Computed values

Crystal	Symmetry	Case	Method	Remark	Result
ZnGeO3	Pnma	(100) facet, 7.6 Å film	rigid-ion Morse (force field)	-	surface energy γ 1.70 J/m^2
MnFe5Co2Ni2	P4mm	-	PET-OMat-S (machine-learned potential)	-	C44 103.3 GPa; Poisson's ratio (Voigt–Reuss–Hill average) 0.259
Sr2Cu3O5	Cmmm	In substituting for Sr, 1 in 8	optB88-vdW	doubtful: it includes the strain energy of another functional's geometry	substitution energy 3.88 eV
ordered RbCl0.8I0.2	C2/m	(110) facet, 13.4 Å film	r²SCAN	-	ionization energy 5.57 eV
SrTaF7	P21/m	-	BEEF-vdW	-	theoretical largest E_g near the Fermi energy 5.747 eV; theoretical HOMO-LUMO gap 5.747 eV
ZrTiCu	P4/nmm	vanadium on the titanium site, 1 in 8	HSE06	-	substitution energy 0.70 eV
BaSI	C2/m	(010) facet, 9.5 Å film	WC	doubtful: it includes the strain energy of another functional's geometry	surface energy γ 0.30 J/m^2
Mg2Pt3Si	R-3m	neutral magnesium-on-silicon antisite (MgSi), 24-atom cell	rSCAN	-	electronic density of states near the Fermi level (within about 0.4 eV) 0.226 states/eV per atom